MgGa$_{2}$SnO$_{6}$ (R3, rhombohedral)
functional: EV93
electron effective mass: 0.27 m_0

GaAl3Sb3As (Pmm2), -1.5% biaxial strain in the (100) plane
functional: PBE0-1/3
remark: without LO-TO splitting
maximum zone-center phonon frequency (no LO-TO splitting): 366 cm⁻¹

AlB$_{2}$P$_{2}$As (Imm2, orthorhombic)
functional: LC-ωPBE
computed E$_{g}$: 5.66 eV

NaLiTa2S4 (P-3m1)
functional: mBEEF
volume: 16.4 Å^3/atom

In$_{4}$Co (I4/mmm, tetragonal)
functional: DFT-r2SCAN
mass per unit volume: 7.884 g/cm3
mean NN distance: 2.695 Å
cell length a: 8.657 Å
length of lattice vector c: 2.913 Å
⟨d$_{NN}$⟩ (In site, 2-fold coordination): 2.695 Å

MnCo$_{3}$Ga$_{4}$ (P4/mmm, tetragonal), +3% uniaxial strain parallel to [001]
functional: PBEsol+SOC
total magnetic moment per atom: 0.29 μB per atom

NbRhGe (F-43m, cubic), +1% uniaxial strain parallel to [110]
functional: DFT-PBEsol
remark: doubtful
ε$_{s}$: 31.3

Zr$_{3}$Pd$_{2}$PtZn$_{3}$In$_{3}$ (Imm2, orthorhombic)
functional: PET-OMAD-S (machine-learned potential)
bulk modulus B: 124 GPa

KBiTi$_{2}$O$_{6}$ (Pmm2, orthorhombic)
functional: DFT-PBEsol
wavenumber of the lowest-lying optical phonon at the Brillouin zone centre (negative if imaginary): 80.99 cm⁻¹
average lattice thermal conductivity at 300 K: 3.981 W/m-K
isotropic average of the lattice thermal conductivity tensor at 300 K in the absence of isotopic disorder: 3.988 W/m-K

SiSn (P-6m2), +2% biaxial strain in the (0001) plane
functional: DFT-r2SCAN
wavenumber of the lowest-lying optical phonon at the Brillouin zone centre (negative if imaginary): 49.75 cm⁻¹
average lattice thermal conductivity at 300 K: 49.97 W/m-K
lattice thermal conductivity perpendicular to the c axis at 300 K: 53.46 W/m-K
lattice thermal conductivity κ$_{L}$ along c at 300 K: 42.98 W/m-K
isotropic average of the lattice thermal conductivity tensor at 300 K in the absence of isotopic disorder: 59.06 W/m-K

Li$_{4}$SnSiS$_{6}$ (Cm, monoclinic)
functional: DFT-r2SCAN
remark: doubtful
reciprocal of the direction-averaged inverse hole effective mass: 1.545 m_0

Mg$_{2}$Zn$_{2}$S$_{3}$Te (Amm2, orthorhombic), under an applied pressure of 1 GPa
functional: DFT-PBEsol
volume: 22.7 Å^3/atom

ZrSn$_{2}$GeO$_{8}$ (I-4, tetragonal)
functional: DFT-PBEsol
wavenumber of the lowest-lying optical phonon at the Brillouin zone centre (negative if imaginary): 58.36 cm⁻¹
ε$_{∞}$ (isotropic average): 5.232
long-wavelength index of refraction (isotropic average): 2.287
birefringence Δn (n$_{e}$ − n$_{o}$): -0.048

hexagonal Pd$_{2}$Ge, [0001], [11-20] shear strain component = +1.8%
functional: SevenNet-l3i5 (machine-learned potential)
remark: without LO-TO splitting
maximum zone-center phonon frequency (no LO-TO splitting): 214 cm⁻¹

VPd$_{2}$Pt (P4/mmm, tetragonal), -0.8% (100) biaxial strain
functional: SevenNet-l3i5 (machine-learned potential)
volume: 14.9 Å^3/atom

Zn$_{5}$AuCu$_{2}$ (I4/mmm, tetragonal)
functional: HSE12s
density of states N(E) averaged over approximately E$_{F}$ ± 0.2 eV: 0.224 states/eV per atom